DFT results

Ru-for-Al substitution at the CSL interface of Al$_{3}$Sc(111) and N-terminated TiN(111), A = 0.87 nm² per solute, coincidence lattice of 1:4 surface meshes, azimuthal rotation 0°, TiN strained by -3.4% and -3.4% / PBEsol (remark: not checked against measurements; an idealized interface, with no sites tried inside the TiN) / segregation energy from a substitutional site in bulk Al3Sc (negative if bound) (most stable site): -0.12 eV
Co-for-Sc substitution at the coincidence-type interphase boundary between (111)-oriented Al$_{3}$Sc and (0001)-oriented Ru, area per solute 0.87 nm², surface cell ratio 3:13, relative rotation 16.1°, residual Ru strain 2.7% / 2.7% / PBEsol (remark: not checked against measurements; an idealized interface, with no sites tried inside the Ru) / segregation energy from a substitutional site in bulk Al3Sc (negative if bound) (most stable site): -1.39 eV
Mo substituting for Al at the Σ5 (310)[001] symmetric tilt grain boundary in L12 Al3Sc, substituting for Al 2.5 Å from the boundary plane, one solute atom per 1.06 nm² / r2SCAN (remark: not checked against measurements) / segregation energy from a substitutional site in bulk Al3Sc (negative if bound): -1.03 eV